First-principles data

Calculations on AlGa7P2As6 (Cm) with PET-OMAD-S (machine-learned potential) yield an E_form of -0.34 eV/atom.
Calculations on rhombohedral BiGaO₃ (R3c) with DFT-PBE yield an E_form of -1.43 eV/atom.
As measured, In2O3 (R-3c) has a formation enthalpy of -925.92 kJ/mol (α, 298 K). With DFT-PBE, we obtain for corundum-type In2O3 (R-3c) an E_form of -1.56 eV/atom.
Calculations on orthorhombic YHO₂ (Pmn2₁) with DFT-PBE yield an E_form of -2.65 eV/atom.
Calculations on L12-ordered AgAu₃ with WC yield an E_form of -0.05 eV/atom.
With DFT-PBE, we obtain for orthorhombic lithium metagermanate (Cmc2₁) (remark: doubtful: it includes the strain energy of another functional's geometry) an E_form of -1.93 eV/atom.
With DFT-PBEsol, we obtain for triclinic Mg₄Si₃GeN₈ (P1) (remark: doubtful: it includes the strain energy of another functional's geometry) an E_form of -1.15 eV/atom.
With rev-vdW-DF2, we obtain for BaMnGe (P4/nmm) (remark: doubtful: it includes the strain energy of another functional's geometry) an E_form of -0.25 eV/atom.